- isolated neutral B–Ni atom pair, lowest-lying state found, unrestricted orbitals: scalar-relativistic LDA (remark: unlike r2SCAN's) net number of unpaired electrons at 0.5 Å 1
- gaseous IrF2Cl, name: chlorodifluoroiridium: r2SCAN-D4//ωB97X-D3(BJ) (remark: not checked against measurements) vertical ionization energy 10.14 eV, electron affinity at the fixed neutral geometry 2.50 eV
- monoclinic HfO$_2$ in P2$_1$/c, No. 14, defect pair of H at an interstitial site and an O vacancy, charge -1, at a 4-fold site of O, C1 symmetry, local vibrational mode: the 3rd highest of 3: RPBE at r2SCAN's lattice (remark: may lie within the host's longitudinal optical band) harmonic vibrational wavenumber 810 1/cm
- amorphous Si3N4 with 4.3 NH2 and 4.3 NH per nm², reaction SiMe2Cl2 → SiC2H6Cl* + Cl* (SiMe2Cl2 = dichlorodimethylsilane), 1.16 nm² cell: ωB97M-V//r2SCAN+rVV10 (remark: not checked against measurements; its edge-sharing tetrahedra may be unusually reactive; one patch of a glass that a learned potential made; the slab has a lower form) final-state energy with products adsorbed, relative to reactants at infinite separation -0.81 eV
- gas-phase dissociative electron attachment e⁻ + SiEtF2 → SiF2 + C2H5⁻: CCSD(T)//ωB97X-D3(BJ) (remark: not checked against measurements) thermodynamic threshold energy at 0 K 1.82 eV
- α-cristobalite SiO$_2$(101) with 4.9 Q³ silanols/nm², surface O atom (bonded to Si, and to Al of the adsorbate; 0.3 Å below the adsorbate-free surface's top heavy atom) beside the adsorbed product of the step O-AlMe2* + H → O-AlMe(CH2)* + H2 (earlier: AlMe3 monomer binds at O-H and loses Me as CH4), adsorption density 0.61 nm⁻²: r2SCAN ΔSCF on r2SCAN+rVV10 geometries (remark: its lab check passed, but had no case like this; the product may have lower forms) BE(O 1s) relative to E$_{vac}$ of the surface prior to adsorption (single-line experimental calibration) 536.71 eV, O 1s BE shift from the substrate signal -1.26 eV, O 1s XPS shift due to initial-state effects, measured from the substrate's own peak -1.13 eV, final-state contribution to the O 1s core-level shift relative to the substrate peak -0.13 eV
- pseudomorphic Rh film on Ni(111): RPBE (remark: the same calculation in r2SCAN+rVV10 missed its lab check on wetting; the program warned about an electronic state) differential formation energy per atom of monolayer 1, unstrained bulk metal reference (wetting if negative) 0.28 eV, γ(1 ML/substrate) − γ(bare substrate), with μ$_{metal}$ = E$_{bulk}$ 0.81 J m⁻², E$_b$(1 ML) = (E$_{slab}$ + N E$_{atom}$ − E$_{ML}$/slab)/N 4.71 eV
- amorphous GaZnO_x (Ga/Zn = 1/5), Zn atom (bonded to 3 O and 1 H; to 4 O without the defect; 1.75 Å from the defect) at an O vacancy holding two H (charge 0; as two H on metals; the missing O was bonded to 4 Zn; nearest metals Zn at 1.7 Å, Zn at 1.8 Å, Zn at 2.8 Å, Zn at 2.9 Å and Zn at 3.7 Å): r²SCAN (remark: such values missed their lab check; a learned potential made the glass) ⁶⁷Zn quadrupole coupling constant (C_Q) 16.9 MHz, EFG asymmetry parameter η 0.66
- Mo in Im-3m, Fe on Mo's site at the 1/2⟨111⟩ edge dislocation, Burgers vector 1/2⟨111⟩, line along ⟨112⟩, glide plane (110), one defect per 7.7 Å of line: GGA-PBEsol shortest interatomic distance to Fe at the core 2.38 angstrom, Löwdin charge on Fe at the dislocation core 0.31 e, distance from the dislocation core center to the most stable site 0.9 angstrom, excess Voronoi volume of its most stable site in the clean dislocation core -3.3 %
- Pd$_2$Si in P$\bar{6}$2m, No. 189, disorder due to antisite defects, degree of long-range order η = 0.90, 1 for perfect order, 0 for a random alloy, no lattice vibrations, isotropic average: LDA + Kubo-Greenwood on PBEsol geometries (remark: not checked against measurements; part may come from the host's own distortion; a cell changed shape, which a film might not allow) electrical resistivity in the T → 0 limit 93.4 μΩ-cm
- Nb at the Mo(110)/TiN(111) coincidence interface with Ti-terminated TiN, areal solute density 1/0.98 nm⁻², commensurate 14:13 surface cells, θ = 0.8°, ε(TiN) = 0.2%, -2.7%: GGA-PBEsol (remark: the same calculation in r2SCAN missed its lab check; an idealized interface, with no sites tried inside the TiN) Rice-Wang change in work of separation per solute atom, solute on the TiN fracture surface (negative if embrittling) 2.07 eV
- bare Ru(0001), B atom (in BCl2; bonded to 2 Cl, and to 3 Ru of the surface) of the adsorbed product of the step BCl3 → BCl2* + Cl*, coverage 0.99 per nm²: r2SCAN+rVV10 (remark: the product may have lower forms) internuclear distance of the boron-chlorine bond 1.89 angstrom, length of the shortest bond from boron to surface ruthenium 2.10 angstrom, largest B(adsorbate)–Ru(surface) bond distance 2.19 angstrom, vertical offset Δz from the highest non-H atom of the pre-adsorption surface 1.5 angstrom